DFT results

- Ga(OH)2(H2O)–PH2 + H3O⁺(aq) (Ga–P acid hydrolysis, GaP cluster model), 1 further explicit water, etchant at 1 mol/L, hydrolysis: r2SCAN-D4/SMD//B3LYP-D4 (remark: this method missed its lab check; in ωB97M-V/SMD it lies below a neighboring minimum, so is no barrier from that side; includes the metal's uptake of water; the metal may hold too few waters; with so few waters the separated reactants lie too high, so the etchant seems too reactive) Gibbs energy of the second transition state relative to the separated reactants (Ga-P breaks, 25 °C) -1.7 kJ/mol
- 3R-stacked bilayer MoSe2 (AbA BcB), under a vertical pressure of 0.5 GPa, sites lettered from the bottom, anions in capitals: r2SCAN+rVV10 (remark: not checked against measurements) interlayer spacing between the facing atomic planes 3.191 Å, electrostatic potential step (vacuum above minus below) -55.2 mV, interlayer shear mode of rigid layers 17.9 cm-1, interlayer breathing mode of rigid layers 31.3 cm-1, splitting of the top two valence bands at K 60 meV, mean electrostatic potential at the upper layer's atoms minus the lower's -52.8 mV
- gas-phase reaction BCl2(NiPr2) → BCl2 + NiPr2: a collision-limit estimate on CCSD(T)//PBE0-D3(BJ) (remark: not checked against measurements) log10 of an upper bound on the high-pressure rate constant in s⁻¹ (200 °C) -35.6, log10 of an upper bound on the high-pressure rate constant in s⁻¹ (300 °C) -25.8, log10 of an upper bound on the high-pressure rate constant in s⁻¹ (400 °C) -18.9
- bare α-Al2O3(0001), O atom (bonded to O and Al of the surface) of adsorbed atomic O, coverage 0.73 per nm²: PBEsol ΔSCF on r2SCAN+rVV10 geometries (remark: not checked against measurements; less sure, as electrons probably drifted into a level that the hole pulls down) core-level O 1s binding-energy shift (relative to O bonded to 2 H in gaseous H2O) -3.45 eV
- monoclinic HfO2, substitutional fluorine on the oxygen site (F_O), in its lowest form at each charge: DFT-HSE06 (remark: the supercell may bias an open shell's anisotropy; not checked against measurements) transition level above the valence band top at a hydrostatic volume change of -1.5% (0/-1) 5.673 eV, transition level above the valence band top at a hydrostatic volume change of +1.5% (0/-1) 5.595 eV, transition level above the valence band top at -2% biaxial strain in the (001) plane (0/-1) 5.828 eV, transition level above the valence band top at +2% biaxial strain in the (001) plane (0/-1) 5.485 eV, transition level above the valence band top at -1% strain under uniaxial stress along [100] (0/-1) 5.681 eV, transition level above the valence band top at +1% strain under uniaxial stress along [100] (0/-1) 5.571 eV
- BN [F-43m], C on B's site, charge +1: DFT-r2SCAN Bader charge of N (mean over 4 atoms 1.5 Å from the defect's centre) -1.76 e, Bader charge of B (mean over 11 atoms 2.6 Å from the defect's centre) 2.20 e
- gas-phase abstraction MoH2Cp2 + NH2 → MoHCp2 + NH3: ωB97X-D3(BJ) Mo-H distance (reacting bond in the first reactant) 1.67 Å, Mo-H Mayer bond order (reacting bond in the first reactant) 0.84, Hirshfeld charge on the Mo in the first reactant 0.35 e
- the aqueous cleavage of the Si-O bond of Si(OH)3-OH by H2PO4⁻, 3 further explicit waters, etchant at 1 mol/L, an alternative to the lowest path found, associative path: ωB97M-V/SMD//B3LYP-D4 (remark: this method missed its lab check) Gibbs energy barrier at 25 °C (largest rise from the reactants or any minimum reached first) 59.4 kJ/mol
- L12 LaPd3 [Pm-3m], r2SCAN structure: LAK + Boltzmann transport with a constant relaxation time (remark: the same calculation in r2SCAN missed its lab check on Hall coefficients for a constant mean free path) ordinary weak-field Hall coefficient at 295 K (negative if electron-like) 0.925 ×10⁻¹⁰ m³/C
- amorphous Si3N4 surface with 4.3 NH2 nm⁻² and 4.3 NH nm⁻², reaction N-H* + BCl3 → N-BCl2* + HCl, 1.16 nm² cell, gas at 10 Pa: transition-state theory on optB88-vdW//r2SCAN+rVV10 (remark: r2SCAN+rVV10 missed its lab check on sticking probabilities; includes a surface proton's move; its edge-sharing tetrahedra may be unusually reactive; one patch of a glass that a learned potential made; the adsorbed by-product has given its proton to another atom; the slab has a lower form) log10 of the net rate per site in s⁻¹, ignoring competing reactions (150 °C) 3.9, log10 of the net rate per site in s⁻¹, ignoring competing reactions (250 °C) 4.3, log10 of the net rate per site in s⁻¹, ignoring competing reactions (350 °C) 4.3, log10 of the net rate per site in s⁻¹, ignoring competing reactions (450 °C) 4.3
- a free-standing (001) film of 6 cation layers cut from polar orthorhombic (Pca21) Hf0.5Zr0.5O2, polar axis c, Hf and Zr in alternate planes, 1×2 cell, with 2 × (OH⁻ added on the positive face and H⁺ added on the negative face), doped with 2 La for Hf and 1 O vacancy per 53 Å² cell, dopants in the middle layers: LDA on r2SCAN+rVV10 geometries (remark: not checked against measurements; the doped film is only metastable) solution energy (taking up hexagonal La2O3 and giving off monoclinic HfO2) 0.299 eV per La
- single Mn atom on free-standing graphene with a three-atom vacancy, where it lands: r2SCAN+rVV10 (remark: this method missed its lab check) distance from the sheet's mid-plane 0.02 Å
- [CrO2(H3SiO4)(OH)]⁰(aq), tetrahedral, singlet, ligand bound by 1 O, protonated at O ×3; ligand, in any protonation state: silicate: B3LYP-D4/C-PCM with no outer waters highest harmonic wavenumber 3809 cm-1
- amorphous form of InGaZnO4, Ga atom (bonded to 4 O; 2.25 Å from the defect) at interstitial H (charge -1; as a hydroxyl; nearest metals Ga at 2.2 Å, Ga at 2.5 Å, Ga at 2.7 Å, Zn at 2.8 Å and In at 3.0 Å): HSE06 on r2SCAN geometries (remark: such values missed their lab check; a learned potential made the glass; metals trap two of the electrons, and in HSE06 such forms are almost never as stable as charge +1; includes a lasting rearrangement of the glass) quadrupole coupling C_Q of ⁷¹Ga 14.2 MHz
- zinc blende Ga0.75Sc0.25N with B on 4.17% of the cation sites, stress-free, one quasi-random Ga34Sc12B2N48 cell: r2SCAN+rVV10 (remark: not checked against measurements) lattice constant a 4.546 Å
- In-Ga-Zn oxide (amorphous, 1:1:2 metal atomic ratio), Zn atom (neighbours O at 1.89, 1.95 and 1.96 Å; nearest metal Ga at 2.77 Å; 1.9 Å from the defect) at an O vacancy (charge +1; the missing O was bonded to 1 In, 1 Ga and 2 Zn; nearest metals Ga at 1.9 Å, Zn at 1.9 Å, In at 2.1 Å, Zn at 2.4 Å and In at 3.3 Å): LAK on r2SCAN geometries (remark: a learned potential made the glass; it may ionize in a larger cell; this form is never the stable one in HSE06) net s spin on the atom (in its PAW sphere) 0.008 electrons, net p spin on the atom (in its PAW sphere) 0.022 electrons, net d spin on the atom (in its PAW sphere) 0.018 electrons
- amorphous Ga2O3, Ga atom (bonded to 4 O; 3.52 Å from the defect) at an O vacancy holding one H (charge -1; as H on metal; the missing O was bonded to 3 Ga; nearest metals Ga at 1.3 Å, Ga at 1.6 Å, Ga at 2.6 Å, Ga at 3.5 Å and Ga at 3.5 Å): HSE06 on r2SCAN geometries (remark: such values missed their lab check; a learned potential made the glass; metals trap two of the electrons, and in HSE06 such forms are almost never as stable as charge +1) quadrupole coupling C_Q of ⁷¹Ga -22.2 MHz
- In-Ga-Zn oxide (amorphous, 4:2:3 metal atomic ratio), O atom (neighbours In at 2.08 Å (which has 4 O), In at 2.09 Å (5 O), In at 2.21 Å (6 O); 2.28 Å from the defect) at an O vacancy (charge +2; the missing O was bonded to 4 In; nearest metals In at 2.3 Å, In at 2.3 Å, In at 2.6 Å, In at 2.6 Å and In at 3.3 Å): DFT-r2SCAN (remark: such values missed their lab check; a learned potential made the glass) quadrupole coupling C_Q of ¹⁷O 5.34 MHz, field-gradient asymmetry η 0.73
- (0001) face of 4H-SiC with a single hydrogen atom on every outermost silicon, reaction Si-H* + Hf(NMe2)4 → Si-Hf(NMe2)3* + HNMe2 (Hf(NMe2)4 = tetrakis(dimethylamido)hafnium), 0.98 nm² cell: HSE06-D3(BJ)//r2SCAN+rVV10 (remark: r2SCAN+rVV10 missed its lab check on barriers; from a constrained structure, not a true saddle; on the hexagonally stacked one of this polytype's two terraces) activation barrier (from the adsorbed state) 0.80 eV, transition-state energy (relative to the separated reactants) 0.00 eV
- a-SiO2 (4.1 OH/nm²), Hf atom (bonded to 4 F, and to 2 O of the surface) of intact adsorbed HfF4, coverage 0.69 per nm²: HSE06 ΔSCF on r2SCAN+rVV10 geometries (remark: not checked against measurements; one small patch, and a learned potential made the glass; the surface is metastable, as it has a lower form; less sure for a transition metal in a compound) core-level Hf 4f7/2 binding-energy shift (relative to Hf bonded to 4 F in gaseous HfF4) -1.96 eV
- Cu on Ti's site in amorphous Ti47N33O20, mean over sites: DFT-r2SCAN (remark: not checked against measurements; a learned potential made the glass; only 2 sites gave a value; sites were chosen for an easy hop of the host's atom) binding energy to a neighbouring Ti vacancy (positive if they attract) 0.07 eV
- gas-phase ligand-exchange reaction Ni(CH2CHCH2)2 + Al(CH3)3 → Ni(CH2CHCH2)(CH3) + Al(CH2CHCH2)(CH3)2: collision-limit rate theory on ωB97M-V//ωB97X-D3(BJ) (remark: not checked against measurements; no saddle was found, and the real rate may be far lower; one step's saddle wasn't found in DFT) log10 of an upper bound on the rate constant in cm³ molecule⁻¹ s⁻¹ (100 °C, high-pressure limit) -26.8, log10 of an upper bound on the rate constant in cm³ molecule⁻¹ s⁻¹ (200 °C, high-pressure limit) -22.7, log10 of an upper bound on the rate constant in cm³ molecule⁻¹ s⁻¹ (300 °C, high-pressure limit) -20.0, log10 of an upper bound on the rate constant in cm³ molecule⁻¹ s⁻¹ (400 °C, high-pressure limit) -18.0
- gas-phase reaction GaF3(AsH3) → GaF3 + AsH3: a collision-limit estimate on ωB97M-V//PBE0-D3(BJ) (remark: not checked against measurements) log10 of an upper bound on the high-pressure rate constant in s⁻¹ (200 °C) 9.3, log10 of an upper bound on the high-pressure rate constant in s⁻¹ (300 °C) 10.6, log10 of an upper bound on the high-pressure rate constant in s⁻¹ (400 °C) 11.5
- gaseous RuOF, name: fluorooxoruthenium: CCSD(T)//ωB97X-D3(BJ) (remark: not checked against measurements; a ground state's spin is unsure) vertical ionization energy 9.12 eV, adiabatic ionization energy 9.13 eV, vertical electron affinity 2.02 eV, adiabatic electron affinity 1.89 eV
- clean TiSi2(001) with the C54 structure, reaction Hf(OtBu)4 → C16H35HfO4* + H* (by C-H scission; Hf(OtBu)4 = tetrakis(tert-butoxo)hafnium), 1.57 nm² cell: RPBE//r2SCAN+rVV10 (remark: r2SCAN+rVV10 missed its lab check on barriers; the slab has a lower form) activation barrier (from the adsorbed state) 1.03 eV, transition-state energy (relative to the separated reactants) 1.72 eV
- SiO2 on polar 4H-SiC surfaces, Si atom (bonded to 1 O at 1.61 Å and 3 C at 1.84 to 1.98 Å; 2.2 Å from the defect's centre; 0.2 Å into the 4H-SiC from the interface at the C face (000-1) of 4H-SiC) at interstitial C (charge +2; 2.3 Å into the 4H-SiC from the interface at the C face (000-1) of 4H-SiC) in a stack: PBEsol ΔSCF on HSE06 geometries (remark: atoms' shifts narrowly missed their lab check; one small model of the interface; the frozen core made Si's shifts 12% too large in test molecules) core-level Si 2p binding-energy shift (relative to the same atom without the defect) 2.02 eV, initial-state part of the Si 2p shift (relative to the same atom without the defect) 1.92 eV, final-state (screening) part of the Si 2p shift (relative to the same atom without the defect) 0.10 eV
- gaseous YH2(NH2), name: amidodihydridoyttrium: binary-encounter-Bethe (BEB) theory on Hartree-Fock orbitals with an ωB97M-V threshold (remark: not checked against measurements; Hartree-Fock's electronic state may differ from DFT's) total electron-impact ionization cross section at 70 eV 8.49 Å², total electron-impact ionization cross section at 100 eV 8.03 Å², total electron-impact ionization cross section at 200 eV 6.17 Å², total electron-impact ionization cross section at 500 eV 3.55 Å², total electron-impact ionization cross section at 1000 eV 2.14 Å²
- ordered In0.75Al0.25As [P-43m], substitutional iron on the indium site (Fe_In), an ordered alloy, with the pure elements as reservoirs: rev-vdW-DF2 with HSE06 band edges (remark: not checked against measurements) formation energy with Fermi level in mid gap 1.43 eV, most stable charge with Fermi level in mid gap 0.00 e
- H-terminated Si(110) (one H per top-layer Si atom), reaction Si-H* + SiMe3(NMe2) → Si-NMe2* + SiHMe3 (SiMe3(NMe2) = (dimethylamino)trimethylsilane), 1.25 nm² cell, gas at 10 Pa: transition-state theory on r2SCAN+rVV10 (remark: this method missed its lab check on sticking probabilities; with estimated vibrations) log10 of the net rate per site in s⁻¹, ignoring competing reactions (150 °C) -26.8, log10 of the net rate per site in s⁻¹, ignoring competing reactions (250 °C) -22.2, log10 of the net rate per site in s⁻¹, ignoring competing reactions (350 °C) -19.0, log10 of the net rate per site in s⁻¹, ignoring competing reactions (450 °C) -16.7
- beryllium-doped tetragonal Hf0.5Zr0.5O2 (space group P42/nmc) with Be on 9.38% of its cation sites and compensating vacancies on 4.69% of its O sites, stress-free, one quasi-random Zr15Hf14Be3O61 cell: r2SCAN+rVV10 (remark: not checked against measurements; the tetragonal cell is distorted, and is tetragonal only on average) mean optical permittivity 4.69
- AlN(0001), with NH2 on three in four of the top Al atoms and NH3 on the rest, reaction Ru(PhEt)(Et-chd) → Ru(PhEt)* + Et-chd (Ru(PhEt)(Et-chd) = (1-ethyl-1,4-cyclohexadiene)(ethylbenzene)ruthenium), 1.00 nm² cell, gas at 10 Pa: transition-state theory on rev-vdW-DF2//r2SCAN+rVV10 (remark: this method missed its lab check on sticking probabilities; a lower path may exist; an upper limit; crowded by its periodic images; from a constrained structure, not a true saddle; the polar slab has an unscreened field; the product isn't quite the equation's; with estimated vibrations) log10 of the net rate per site in s⁻¹, ignoring competing reactions (150 °C) -21.5, log10 of the net rate per site in s⁻¹, ignoring competing reactions (250 °C) -18.1, log10 of the net rate per site in s⁻¹, ignoring competing reactions (350 °C) -15.8, log10 of the net rate per site in s⁻¹, ignoring competing reactions (450 °C) -14.1
- IrAl3 [P6_3/mmc]: rev-vdW-DF2 highest phonon frequency, without LO-TO splitting 445 cm-1, zero-point energy 0.043 eV/atom, vibrational entropy at 298 K per mole of formula units 111.0 J/(mol K)